First-principles data

Crystal & Case & Method & Remark & Result \\
\hline
As dangling bond (backed by two Ga) with Se in place of the As near the interface of Al2O3 on As-terminated GaAs(001) & 0.7 Å inside the GaAs from interface 1, where its top As-terminated (001) surface meets Al$_2$O$_3$ & r2SCAN & one site in one model; one charge is only metastable; the carrier is trapped on other atoms nearby; the same calculation in HSE06 missed its lab check & +1/0 trap level above the GaAs valence band edge -0.29 eV \\
Ga vacancy near the HfO$_2$/GaAs(110) interface & 1.1 Å into the GaAs from interface 2, the lower (110) face of GaAs against HfO$_2$, site bonded to 3 As + 1 O & HSE06 & one site in one model; includes a wider rearrangement of the stack; the defect moves or rebonds away from this site; not converged with the cell's size; this method missed its lab check & -1/-3 trap level above the GaAs valence band edge 0.92 eV; (-1/-3) charge transition level below the CBM of GaAs 0.33 eV; -1/-3 CTL referenced to the VBM of amorphous HfO$_2$ 4.03 eV; (-1/-3) charge transition level below the CBM of amorphous HfO$_2$ 1.52 eV \\